Calculated properties

revTPSS predicts that ordered Ni₂Ge₀.₅Si₀.₅ in Pmn2₁ has a formation energy of -0.5 eV/atom.
a learned potential, on a structure that the potential relaxed and DFT didn't gives Ta₁₆GeS₃ in P4mm a MLIP-relaxed volume (no DFT relaxation) of 17.34 Å3/atom, an energy of formation ΔEf from a machine-learned interatomic potential at the geometry optimized with that potential rather than DFT of -0.324 eV/atom and a machine-learned force field energy above the hull of competing phases (MLFF-optimised geometry, not optimised by DFT) of 92 meV atom⁻¹.
DFT-r2SCAN predicts that ZnCo₄Zr₇As₈ in P3m1 has a net spin moment of 0.0 μ_B/atom.
r2SCAN+rVV10 predicts that AlNaCs₂As₂ in Ibam has a G of 14 GPa and a Young's modulus of 36 GPa.
DFT-r2SCAN predicts that SrLaIr4 in R-3m has a surface energy for the energetically favored orientation and termination of 0.98 J m⁻² and a WF of the most easily formed facet in its most stable termination of 1.80 eV.
DFT-r2SCAN predicts that ScFe4Zn in P63mc has a G of 63 GPa and a Young's modulus of 162 GPa.
an optimally tuned hybrid with spin-orbit coupling predicts that TiGa₄InSc₃ZnO₁₅ in C2 has a computed band gap Eg of 5.0 eV.
DFT-r2SCAN gives ordered Mg₀.₉₃₇₅Zn₀.₀₆₂₅S in Im3̄m a formation energy of -1.6 eV/atom.
DFT-r2SCAN gives α-AlLiO₂ in R3̄m a G of 115 GPa and a Young's modulus of 278 GPa.
DFT-r2SCAN predicts that the (11-20) surface of ScRhZrRuTe2 in R3m (remark: on (11−20), C next to Ru and Zr, H to Ru and Sc) has an EFS(CH₄ dissociation, adjacent fragments, r²SCAN) of -0.42 eV.
DFT-r2SCAN gives Ga₁₃Rb₃As₁₀ in Pm3̄ a formation energy of -0.4 eV/atom.
HSE06+D3 gives Sb₂S₃ in P3̄m1 a net spin moment of 0.0 μ_B/atom.
DFT-r2SCAN predicts that CoAs in Pnma has a G of 87 GPa and a Young's modulus of 220 GPa.
DFT-HSE06 gives AlSb₂ in Cmc2₁ a computed minimum direct energy gap of 1.34 eV and a computed Eg (with SOC) of 0.87 eV.
DFT-r2SCAN gives AlBeFe₄Ti₂ in P4/mmm a formation energy of -0.1 eV/atom.
DFT-r2SCAN predicts that the (01-18) surface of Cu2TeBr in R3m (slab: large) has a ΔE_H* (r2SCAN) of -0.08 eV, a *CO adsorption energy ΔE from r2SCAN of -0.63 eV and a difference in adsorption energy (H minus CO) at the r2SCAN level of 0.55 eV.
DFT-r2SCAN predicts that TaHf₂AlO₈ in P2 has a calculated density of 8.64 g/cm³, an energy above the convex hull of competing phases of 49 meV atom⁻¹ and an E_coh of 7.37 eV/atom.
DFT-r2SCAN gives Al₂Pt₂Ca in I4/mmm a calculated density of 8.63 g/cm³, an energy above the convex hull of competing phases of 148 meV atom⁻¹, an E_coh of 5.09 eV/atom and a N(EF) of 0.38 per eV per atom.
DFT-HSE06 predicts that LaRbSi₂Te₂O₁₂ in P3̄ has a computed band gap Eg of 5.5 eV.
DFT-HSE06 predicts that Mg2P2Se6 in R-3 has a computed band gap Eg of 3.0 eV.
DFT-r2SCAN gives CoNb₅ in Cmmm a calculated density of 8.70 g/cm³, an energy above the convex hull of competing phases of 91 meV atom⁻¹, an E_coh of 6.08 eV/atom and a N(EF) of 0.89 per eV per atom.
DFT-r2SCAN gives Ga₁₄EuSiAs₁₆ in I4̄2m an atomic volume of 24 Å3/atom.
r2SCAN+rVV10 predicts that the MgCs₄S₃ (100) surface in P1̄ (remark: about 1.6 eV less on a face of like energy) has an ionisation potential from a semi-local functional of 3.57 eV and a semilocal EA of 0.66 eV.
DFT-r2SCAN gives Th₃CeO₈ in C2/m a calculated density of 9.30 g/cm³, an energy above the convex hull of competing phases of 6 meV atom⁻¹ and an E_coh of 7.78 eV/atom.